[r²SCAN] Co2 Cu1 Te1 (P-3m1, No. 164) (remark: the magnetic order is undecided): magnetic moment = 1.01 μB/atom
[r²SCAN] BaInI3 (Pnma): shear modulus = 6 GPa, Young's modulus = 16 GPa
[r2SCAN+rVV10] Cs1 Sc12 Si2 Te12 (P-3m1, No. 164): magnetic moment = 0.00 μB/atom
[r²SCAN] Lu2Mn2B7C (Pmc21): shear modulus = 196 GPa, Young's modulus = 451 GPa
[r²SCAN] Ir4 La1 Nb4 O24 Sr7 (P1, No. 1): volume = 12.7 Å³/atom
[r²SCAN] Cs3WAsSe3 (Pnma), (110) surface (remark: perhaps lowered by a distortion): surface energy = 0.18 J/m2
[r2SCAN+rVV10] CsIr2S4 (Pm): density = 6.23 g/cm³, energy above competing phases = 55 meV/atom, cohesive energy = 4.72 eV/atom, states at Fermi level = 0.57 per eV per atom
[r²SCAN] Ga10 Ge9 N26 Zn6 (P3, No. 143): shear modulus = 103 GPa, Young's modulus = 259 GPa